Crystal	Symmetry	Case	Functional	Remark	Result
V2Ta3C5	-	(100) slab, parent-cubic {211} orientation, with a thickness of about 9 Å	rev-vdW-DF2	-	work function 4.5 eV
GaIn3N2As2	Cm, no. 8	Va_In^0 center (next to 1 N), 48 atoms per supercell, pure elements as reference	optB88-vdW	doubtful: it includes the strain energy of another functional's geometry	ΔEf 1.6 eV
GaSc4C2Sb	P-6m2, no. 187	-	MACE-MPA-0 (machine-learned potential)	without LO-TO splitting	highest-frequency Γ mode without LO–TO splitting 442 1/cm
α-cristobalite germanium dioxide	P41212, no. 92	(101) facet, 12.3 Å slab	HISS	-	CBM depth below vacuum 4.3 eV
24R-silicon carbide	-	Re_Si center (site 6 of 8), dopant: Re, 12.5%	AM05	doubtful: the moment doesn't fit the electron count, so bands are partly filled on this k-mesh	theoretical energy gap between occupied and unoccupied states 0.000 eV
neodymium dioxide	C2/m, no. 12	(010) facet, 8.0 Å slab	r²SCAN	-	highest spin moment of any atom 2.882 Bohr magnetons
PdLa2Ca	-	(100) slab, ~11 Å thick, indexed on the ordered crystal's axes, outermost Ca replaced by Mg	GGA-PBEsol	-	work function 3.0 eV
Co4Hf2Si3Ge	Amm2	-	optB88-vdW	doubtful: it includes the strain energy of another functional's geometry	formation energy referenced to the I4/mmm phases of Co2HfSi2 and Co2HfGe2 0.921 meV per atom